First-principles data

m-HfO2, point defect C_i, charge +3, spin 1/2, about C1 symmetry, nucleus: Hf with 7 O at 2.03 to 2.23 Å and 1 C at 2.62 Å, 2.62 Å from the atom with the most spin by PBEsol on HSE06 geometries (remark: this charge is never the stable one; the isotropic part lacks core polarization) -> A_iso(¹⁷⁷Hf) 16.6 MHz, ¹⁷⁷Hf dipolar HFC A_dip (A∥ = A_iso + 2A_dip) -0.62 MHz